First-principles data

We ran LDA on a bilayer of PtSSe (S-Pt-Se from the bottom) on GaS midway between AbbA BaC and AbbA CbA stacking (stacking written from the bottom layer up, anion sites capitalized, lattice mismatch fully accommodated by strain) (remark: not checked against measurements) and found that its relative energy ΔE referenced to AbbA BaC stacking is 12.51 meV per unit cell, its spacing of the atomic planes bounding the van der Waals gap is 2.983 Å and its change in electrostatic potential from the bottom vacuum to the top vacuum is 496.0 mV.

We ran HSE06-D3(BJ) on r2SCAN+rVV10 geometries on monolayer CdCl2 on monolayer GaSe in antiparallel AbbA AcB stacking (stacking written from the bottom layer up, anion sites capitalized, lattice mismatch fully accommodated by strain) (remark: not checked against measurements; sensitive to the layer spacing, which this method didn't relax) and found that its relative energy ΔE referenced to AbbA BaC stacking is 80.34 meV per unit cell.